First-principles data

crystal; space group; case; functional; remark; A_iso(⁸⁹Y) [MHz]; anisotropic ⁸⁹Y hyperfine parameter b (A∥ = a + 2b) [MHz]
cubic Y2O3; -; Ni incorporated on the Y sublattice, charge -1, spin 1, on the Y site with 6 O at a mean 2.28 Å, about S6 symmetry, nucleus: Y with 6 O at 2.22 to 2.36 Å, 3.97 Å from the atom with the most spin, mean of 6 alike; PBEsol on HSE06 geometries; "hardly checked against measurements for such a metal; the isotropic part lacks core polarization"; -0.78; -0.16
alpha-Al2O3; R-3c; complex formed by Y incorporated on the Al sublattice and Mg incorporated on the Al sublattice, charge 0, spin 1/2, about C1 symmetry, nucleus: Y with 8 O at 2.07 to 3.05 Å, part of the defect, 4.12 Å from the atom with the most spin; HSE06; the isotropic part lacks core polarization; -14.2; -4.55
monoclinic ZrO2; -; complex formed by Y incorporated on the Zr sublattice and Cl incorporated on the O sublattice, charge -1, spin 1/2, on the O site with 3 Zr at a mean 2.09 Å, about C1 symmetry, nucleus: Y with 6 O at 2.16 to 2.35 Å and 1 Cl at 2.67 Å, part of the defect, 3.65 Å from the atom with the most spin; HSE06; "hardly checked against measurements for such a metal; the isotropic part lacks core polarization"; 0.33; 0.06